Calculated properties

Task: estimate the r2SCAN+U+rVV10 result for CrCl (Cmcm).
Answer: largest atomic magnetic moment 3.98 μ_B, magnetization 0.00 T and lowest energy among non-FM spin configurations, referenced to FM -120 meV per magnetic atom

Q: What does rev-vdW-DF2 give for PdICl (P21/c)?
A: The heat of formation is -0.42 eV/atom.

Task: estimate the r2SCAN+rVV10 result for MgPbP₂S₆ (#146).
Answer: D_calc 3.51 g/cm^3, E_compound − E_competing phases 55 meV per atom and cohesive energy of the solid 3.73 eV/atom

Q: What does PBE give for YPtBi (F-43m)?
A: The magnetic moment is 0.00 μ_B/atom.

Task: estimate the r2SCAN result for L21 SnTiFe₂.
Answer: magnetic moment 0.00 μ_B/atom

Q: What does r2SCAN give for Zn₂Ni₂Mn (#166)?
A: The magnetic moment is 0.91 μ_B/atom.

Q: What does r2SCAN+rVV10 give for TlP (thallium phosphide) (#14)?
A: The D_calc is 7.36 g/cm^3, the E_compound − E_competing phases is 55 meV per atom, the cohesive energy of the solid is 2.94 eV/atom and the D(EF) is 0.14 per eV per atom.

Task: estimate the r2SCAN+rVV10 result for As₅N₂S₈Br₅ (#1).
Answer: D_calc 3.22 g/cm^3 and cohesive energy of the solid 2.88 eV/atom

Task: estimate the diffusion Monte Carlo on cohesion (with LDA's fixed nodes) result for downeyite (selenium dioxide).
Answer: DMC cohesive energy 3.30 eV/atom

Q: What does PBE give for Ti₂ZrN₃I₃ (#25)?
A: The heat of formation is -1.23 eV/atom.

Q: What does r2SCANh give for LiMo₃Se₃ (lithium molybdenum selenide) (#147)?
A: The heat of formation is -0.73 eV/atom.

Q: What does HSEsol give for AgK₃Cl₆ (#14)?
A: The theoretical minimum direct band gap is 1.55 eV, the D_calc is 2.52 g/cm^3 and the E_compound − E_competing phases is 64 meV per atom.

Q: What does r2SCAN+rVV10 give for Ba3InSe4Br (I4/mcm)?
A: The heat of formation is -1.99 eV/atom.

Task: estimate the r2SCAN result for OsReMoSc (#216).
Answer: DOS(EF)/(mean DOS on the emptier side) 0.36 and emptier-side mean DOS ⟨N(E)⟩ 0.60 per eV per atom

Q: What does r2SCAN+D4 give for C₂N₂S₂ (thiocyanogen) (#15)?
A: The D_calc is 1.75 g/cm^3 and the E_compound − E_competing phases is 565 meV per atom.

Task: estimate the r2SCAN result for NiB (nickel monoboride) (#141).
Answer: incompressibility 277 GPa